Calculated properties

According to HSE03, a 2D form of ordered In₀.₅Ga₀.₅S₀.₅Se₀.₅ (+1% uniaxial strain along the shortest lattice vector) (remark: doubtful) has an ionisation energy of 6.39 eV. According to PBE+D3, a 2D form of Sb₂S₃ has an ionisation energy of 5.88 eV. According to DFT-r2SCAN, a sheet of HfZrSiGeTe8 (-1% uniaxial strain along a shortest lattice vector) (remark: doubtful) has an ionisation energy of 4.90 eV. According to LAK, a sheet of In2SeS (-2% biaxial strain in its plane) (remark: doubtful) has an ionisation energy of 6.74 eV. At the DFT-HSE06 level, a 2D form of ordered Hf₀.₅Ti₀.₅S₃ (in-plane εxx = εyy = +2%) (remark: doubtful) shows an ionisation energy of 6.37 eV. According to LAK, a 2D form of CuTe₂Cl has an ionisation energy of 5.10 eV. According to DFT-PBEsol, a 2D form of ScTeCl (in-plane εxx = εyy = +3%) (remark: doubtful) has an ionisation energy of 4.91 eV. According to rev-vdW-DF2, a 2D form of GeSe has an ionisation energy of 4.71 eV. According to DFT-PBEsol, a sheet of BiGaTe3 (on the lattice of BiSbTe3) (remark: doubtful) has an ionisation energy of 4.51 eV. According to rSCAN, a sheet of InS (+0.5% biaxial strain in its plane) has an ionisation energy of 6.01 eV. According to DFT-PBE, a 2D form of GaSe has an ionisation energy of 5.81 eV. According to DFT-PBEsol, a 2D form of InSbSe₃ (remark: doubtful) has an ionisation energy of 5.31 eV. According to DFT (LDA), a 2D form of SbGaSe₂Te (in-plane εxx = εyy = +1%) (remark: doubtful) has an ionisation energy of 4.67 eV. According to HSE06@PBE, a 2D form of Bi₂Se₃ has an ionisation energy of 5.96 eV. At the rSCAN level, a 2D form of ordered Cd₀.₅Zn₀.₅Br₂ shows an ionisation energy of 7.52 eV. According to PBE+SOC, a 2D form of SnS₂ has an ionisation energy of 6.04 eV. At the HSE06@PBE level, a sheet of AgBiCl4 (+4% uniaxial strain along a shortest lattice vector) shows an ionisation energy of 7.47 eV. According to DFT-PBEsol, a 2D form of PtS₂ has an ionisation energy of 6.37 eV. According to RPBE, a 2D form of ZrSe₂ has an ionisation energy of 5.58 eV. At the DFT-HSE06 level, a 2D form of Sb₂OS₂ (uniaxial strain εyy = +2.4%, y in-plane and ⊥ shortest lattice vector) shows an ionisation energy of 5.92 eV. At the DFT-HSE06 level, a 2D form of CdO (in-plane εxx = εyy = +1.2%) shows an ionisation energy of 4.99 eV. According to DFT-PBE, a sheet of Bi2InSbTe6 (remark: doubtful) has an ionisation energy of 5.13 eV. According to rSCAN, a 2D form of SnSSe (remark: doubtful) has an ionisation energy of 6.34 eV. At the DFT-PBEsol level, a sheet of PbTe shows an ionisation energy of 4.50 eV. At the RPBE level, a 2D form of ordered Hf₀.₆Zr₀.₄S₂ (uniaxial Δa/a0 = +1.5% at fixed transverse dimensions, with a the shortest lattice vector) shows an ionisation energy of 6.41 eV. According to WC, a 2D form of PtZrS₂Se₂ (remark: doubtful) has an ionisation energy of 5.49 eV. According to DFT-r2SCAN, a 2D form of MoSeTe (remark: doubtful) has an ionisation energy of 5.74 eV. At the rSCAN level, a 2D form of ordered W₀.₅Mo₀.₅Se₂ shows an ionisation energy of 5.44 eV. At the DFT-HSE06 level, a 2D form of MoSe₂ shows an ionisation energy of 5.75 eV. According to DFT-PBE, a 2D form of AlCuI₄ (in-plane εxx = εyy = +0.5%) has an ionisation energy of 4.80 eV. At the DFT-PBE level, a 2D form of GaTe shows an ionisation energy of 5.30 eV. According to DFT (LDA), a 2D form of MoTe₂ (in-plane εxx = εyy = -0.5%) has an ionisation energy of 5.13 eV.